Formula  Symmetry  Theory  Result
Ti₆PdC₄  Cmcm  r²SCAN  V_zz(Pd) -11.6 ×10²¹ V/m²; EFG asymmetry parameter η at the Pd site 0.19; modulus of the palladium nuclear quadrupole coupling e²Qq/h 185 MHz; highest pure quadrupole resonance frequency of palladium 55.0 MHz
Hf₃Se  I4̄  r²SCAN  V_zz(Se) 3.67 ×10²¹ V/m²; EFG asymmetry parameter η at the Se site 1
K3Cu2PuCl9  C2/m  r²SCAN+U+rVV10  V_zz(Cu) -4.40 ×10²¹ V/m²; EFG asymmetry parameter η at the Cu site 0.06; modulus of the copper nuclear quadrupole coupling e²Qq/h 23.4 MHz; highest pure quadrupole resonance frequency of copper 11.7 MHz
TaNiRhPd  Pmmm  r²SCAN  V_zz(Ta) 1.56 ×10²¹ V/m²; EFG asymmetry parameter η at the Ta site 0.69; modulus of the tantalum nuclear quadrupole coupling e²Qq/h 120 MHz; highest pure quadrupole resonance frequency of tantalum 24.4 MHz; V_zz(Ni) -4.48 ×10²¹ V/m²; EFG asymmetry parameter η at the Ni site 0.15